Formula & Case & Method & Remark & Result \\
\hline
H at an interstitial site in amorphous In-Ga-Zn oxide (In:Ga:Zn = 4:1:1 at. ratio) & mean of the samples & r²SCAN + transition-state theory & a learned potential made the glass; the activation energy is too high, to judge by measurements & activation energy of the defect's diffusivity (charge +1, 100 to 400 °C) 1.27 eV \\
interstitial H in amorphous In-Ga-Zn oxide (In:Ga:Zn = 3:2:1) & 174-atom sample no. 3 & HSE06 + transition-state theory with r²SCAN prefactors & a learned potential made the glass; the activation energy is too high, to judge by measurements & activation energy of the defect's diffusivity (charge +1, 100 to 400 °C) 1.50 eV; log10 of the diffusivity's Arrhenius prefactor in cm²/s (charge +1, 100 to 400 °C) 0.1 \\
H at an interstitial site in amorphous In-Ga-Zn oxide (In:Ga:Zn = 5:1:6 at. ratio) & 162-atom supercell, sample 4 & r²SCAN + transition-state theory & a learned potential made the glass; the activation energy is too high, to judge by measurements & activation energy of the defect's diffusivity (charge +1, 100 to 400 °C) 0.94 eV; log10 of the diffusivity's Arrhenius prefactor in cm²/s (charge +1, 100 to 400 °C) -1.5 \\
interstitial H in amorphous InGaZnO4 (cooled at 270 K/ps) & 168-atom sample no. 2 & HISS + transition-state theory with r²SCAN prefactors & a learned potential made the glass; the activation energy is too high, to judge by measurements & activation energy of the defect's diffusivity (charge +1, 100 to 400 °C) 1.29 eV; log10 of the diffusivity's Arrhenius prefactor in cm²/s (charge +1, 100 to 400 °C) -2.1 \\
V_O defect in amorphous Ga-Zn oxide, Ga/Zn = 1/2 & 156-atom supercell, sample 6 & HSE06 (relaxed in HSE06) + transition-state theory with r²SCAN prefactors & a learned potential made the glass; not checked against measurements & activation energy of the defect's diffusivity (charge +2, 100 to 400 °C) 1.09 eV; log10 of the diffusivity's Arrhenius prefactor in cm²/s (charge +2, 100 to 400 °C) -1.5 \\
H at an interstitial site in amorphous In-Ga-Zn oxide (In:Ga:Zn = 2:1:1 at. ratio) & 171-atom supercell, sample 5 & DD-PBE0 + transition-state theory with r²SCAN prefactors & a learned potential made the glass; the activation energy is too high, to judge by measurements & activation energy of the defect's diffusivity (charge +1, 100 to 400 °C) 1.57 eV; log10 of the diffusivity's Arrhenius prefactor in cm²/s (charge +1, 100 to 400 °C) -1.3 \\
H at an interstitial site in amorphous In-Ga-Zn oxide (In:Ga:Zn = 1:3:2 at. ratio) & 168-atom supercell, sample 7 & HSE06 (relaxed in HSE06) + transition-state theory with r²SCAN prefactors & a learned potential made the glass; the activation energy is too high, to judge by measurements & activation energy of the defect's diffusivity (charge +1, 100 to 400 °C) 1.07 eV; log10 of the diffusivity's Arrhenius prefactor in cm²/s (charge +1, 100 to 400 °C) -1.8 \\
an O vacancy in amorphous In-Ga-Zn oxide (In:Ga:Zn = 3:1:1) & 168-atom sample no. 8 & HSE06 (relaxed in HSE06) + transition-state theory with r²SCAN prefactors & a learned potential made the glass; not checked against measurements & activation energy of the defect's diffusivity (charge +2, 100 to 400 °C) 1.54 eV; log10 of the diffusivity's Arrhenius prefactor in cm²/s (charge +2, 100 to 400 °C) -2.1 \\
H_i in amorphous Ga$_2$O$_3$ & mean of the samples & HSE06 + transition-state theory with r²SCAN prefactors & a learned potential made the glass; the activation energy is too high, to judge by measurements & activation energy of the defect's diffusivity (charge +1, 100 to 400 °C) 1.30 eV \\
H_i in amorphous In$_2$O$_3$ & 180-atom supercell, sample 5 & DD-PBE0 + transition-state theory with r²SCAN prefactors & a learned potential made the glass; the activation energy is too high, to judge by measurements & activation energy of the defect's diffusivity (charge +1, 100 to 400 °C) 1.31 eV; log10 of the diffusivity's Arrhenius prefactor in cm²/s (charge +1, 100 to 400 °C) -1.0 \\
H_i defect in amorphous In-Ga oxide, cation ratio In:Ga = 2:1 & 180-atom supercell, sample 2 & r²SCAN + transition-state theory & a learned potential made the glass; the activation energy is too high, to judge by measurements & activation energy of the defect's diffusivity (charge +1, 100 to 400 °C) 1.12 eV; log10 of the diffusivity's Arrhenius prefactor in cm²/s (charge +1, 100 to 400 °C) -1.8 \\
H at an interstitial site in amorphous In-Ga-Zn oxide (In:Ga:Zn = 2:3:1 at. ratio) & 174-atom supercell, sample 5 & r²SCAN + transition-state theory & a learned potential made the glass; the activation energy is too high, to judge by measurements & activation energy of the defect's diffusivity (charge +1, 100 to 400 °C) 1.59 eV; log10 of the diffusivity's Arrhenius prefactor in cm²/s (charge +1, 100 to 400 °C) -0.9 \\
V_O defect in amorphous In-Ga oxide, In/Ga = 3/1 & mean of the samples & HISS + transition-state theory with r²SCAN prefactors & a learned potential made the glass; not checked against measurements & activation energy of the defect's diffusivity (charge +2, 100 to 400 °C) 1.62 eV \\
an O vacancy in amorphous In-Ga oxide (In:Ga = 1:2) & 180-atom sample no. 5 & HISS + transition-state theory with r²SCAN prefactors & a learned potential made the glass; not checked against measurements; the highest saddle's energy is only estimated & activation energy of the defect's diffusivity (charge +2, 100 to 400 °C) 1.49 eV; log10 of the diffusivity's Arrhenius prefactor in cm²/s (charge +2, 100 to 400 °C) -1.6 \\
H_i defect in amorphous Ga-Zn oxide, cation ratio Ga:Zn = 1:5 & 150-atom supercell, sample 3 & DD-PBE0 + transition-state theory with r²SCAN prefactors & a learned potential made the glass; the activation energy is too high, to judge by measurements & activation energy of the defect's diffusivity (charge +1, 100 to 400 °C) 1.01 eV; log10 of the diffusivity's Arrhenius prefactor in cm²/s (charge +1, 100 to 400 °C) -1.4 \\
V_O defect in amorphous In-Zn oxide, In/Zn = 2/1 & 168-atom supercell, sample 7 & DD-PBE0 + transition-state theory with r²SCAN prefactors & a learned potential made the glass; not checked against measurements; corrected for the glass's own relaxation & activation energy of the defect's diffusivity (charge +2, 100 to 400 °C) 1.18 eV; log10 of the diffusivity's Arrhenius prefactor in cm²/s (charge +2, 100 to 400 °C) -1.9 \\
oxygen vacancy in amorphous In–Ga–Zn–O (In:Ga:Zn = 4:2:3) & 168-atom supercell, sample 3 & HSE06 + transition-state theory with r²SCAN prefactors & a learned potential made the glass; not checked against measurements; corrected for the glass's own relaxation & activation energy of the defect's diffusivity (charge +2, 100 to 400 °C) 1.65 eV; log10 of the diffusivity's Arrhenius prefactor in cm²/s (charge +2, 100 to 400 °C) -0.5 \\
H_i defect in amorphous Ga-Zn oxide, cation ratio Ga:Zn = 2:1 & 168-atom supercell, sample 8 & r²SCAN + transition-state theory & a learned potential made the glass; the activation energy is too high, to judge by measurements & activation energy of the defect's diffusivity (charge +1, 100 to 400 °C) 1.21 eV; log10 of the diffusivity's Arrhenius prefactor in cm²/s (charge +1, 100 to 400 °C) -1.7 \\
H at an interstitial site in amorphous In-Ga-Zn oxide (In:Ga:Zn = 1:2:1 at. ratio) & 171-atom supercell, sample 8 & r²SCAN + transition-state theory & a learned potential made the glass; the activation energy is too high, to judge by measurements & activation energy of the defect's diffusivity (charge +1, 100 to 400 °C) 1.60 eV; log10 of the diffusivity's Arrhenius prefactor in cm²/s (charge +1, 100 to 400 °C) -0.9 \\
oxygen vacancy in amorphous In–Ga–Zn–O (In:Ga:Zn = 10:1:1) & 177-atom supercell, sample 1 & HSE06 (relaxed in HSE06) + transition-state theory with r²SCAN prefactors & a learned potential made the glass; not checked against measurements & activation energy of the defect's diffusivity (charge +2, 100 to 400 °C) 1.33 eV; log10 of the diffusivity's Arrhenius prefactor in cm²/s (charge +2, 100 to 400 °C) -1.0 \\
H at an interstitial site in amorphous In-Ga-Zn oxide (In:Ga:Zn = 2:1:2 at. ratio) & 161-atom supercell, sample 6 & HISS + transition-state theory with r²SCAN prefactors & a learned potential made the glass; the activation energy is too high, to judge by measurements & activation energy of the defect's diffusivity (charge +1, 100 to 400 °C) 1.48 eV; log10 of the diffusivity's Arrhenius prefactor in cm²/s (charge +1, 100 to 400 °C) -1.6 \\
oxygen vacancy in amorphous In–Ga–Zn–O (In:Ga:Zn = 5:1:3) & 168-atom supercell, sample 2 & HSE06 + transition-state theory with r²SCAN prefactors & a learned potential made the glass; not checked against measurements; the highest saddle's energy is only estimated; corrected for the glass's own relaxation & activation energy of the defect's diffusivity (charge +2, 100 to 400 °C) 1.15 eV; log10 of the diffusivity's Arrhenius prefactor in cm²/s (charge +2, 100 to 400 °C) -2.5 \\
V_O defect in amorphous In-Ga oxide, In/Ga = 1/1 & 180-atom supercell, sample 4 & HSE06 (relaxed in HSE06) + transition-state theory with r²SCAN prefactors & a learned potential made the glass; not checked against measurements; corrected for the glass's own relaxation & activation energy of the defect's diffusivity (charge +2, 100 to 400 °C) 1.57 eV; log10 of the diffusivity's Arrhenius prefactor in cm²/s (charge +2, 100 to 400 °C) -1.1 \\
oxygen vacancy in amorphous In–Ga–Zn–O (In:Ga:Zn = 1:3:6) & 154-atom supercell, sample 5 & HSE06 (relaxed in HSE06) + transition-state theory with r²SCAN prefactors & a learned potential made the glass; not checked against measurements & activation energy of the defect's diffusivity (charge +2, 100 to 400 °C) 1.61 eV; log10 of the diffusivity's Arrhenius prefactor in cm²/s (charge +2, 100 to 400 °C) -1.1 \\
V_O defect in amorphous In-Ga oxide, In/Ga = 1/5 & 180-atom supercell, sample 7 & DD-PBE0 + transition-state theory with r²SCAN prefactors & a learned potential made the glass; not checked against measurements & activation energy of the defect's diffusivity (charge +2, 100 to 400 °C) 1.18 eV; log10 of the diffusivity's Arrhenius prefactor in cm²/s (charge +2, 100 to 400 °C) -2.9 \\
V_O defect in amorphous In-Zn oxide, In/Zn = 1/5 & 150-atom supercell, sample 2 & HSE06 (relaxed in HSE06) + transition-state theory with r²SCAN prefactors & a learned potential made the glass; not checked against measurements; a lower path may be missing & activation energy of the defect's diffusivity (charge +2, 100 to 400 °C) 1.77 eV; log10 of the diffusivity's Arrhenius prefactor in cm²/s (charge +2, 100 to 400 °C) -0.3 \\
H_i defect in amorphous Ga-Zn oxide, cation ratio Ga:Zn = 5:1 & 174-atom supercell, sample 3 & DD-PBE0 + transition-state theory with r²SCAN prefactors & a learned potential made the glass; the activation energy is too high, to judge by measurements & activation energy of the defect's diffusivity (charge +1, 100 to 400 °C) 1.43 eV; log10 of the diffusivity's Arrhenius prefactor in cm²/s (charge +1, 100 to 400 °C) -0.9 \\
V_O defect in amorphous In-Zn oxide, In/Zn = 1/1 & 162-atom supercell, sample 6 & HSE06 (relaxed in HSE06) + transition-state theory with r²SCAN prefactors & a learned potential made the glass; not checked against measurements & activation energy of the defect's diffusivity (charge +2, 100 to 400 °C) 1.22 eV; log10 of the diffusivity's Arrhenius prefactor in cm²/s (charge +2, 100 to 400 °C) -2.3 \\
oxygen vacancy in amorphous In–Ga–Zn–O (In:Ga:Zn = 1:1:4) & 156-atom supercell, sample 5 & DD-PBE0 + transition-state theory with r²SCAN prefactors & a learned potential made the glass; not checked against measurements; the highest saddle's energy is only estimated; corrected for the glass's own relaxation & activation energy of the defect's diffusivity (charge +2, 100 to 400 °C) 1.39 eV; log10 of the diffusivity's Arrhenius prefactor in cm²/s (charge +2, 100 to 400 °C) -1.5 \\